Simulation summary

Q: What does r2SCAN+U give for F6 Fe1 Tl4 in P4/mnc?
A: The occupation n_6s per Tl atom is 1.8, the occupied Tl 6s band center relative to the valence band maximum is -4.38 eV, the occupation n_6p per Tl atom is 0.5, the occupied Tl 6p band center relative to the valence band maximum is -4.82 eV, the occupation n_3d per Fe atom is 6.1 and the occupied Fe 3d band center relative to the valence band maximum is -3.25 eV.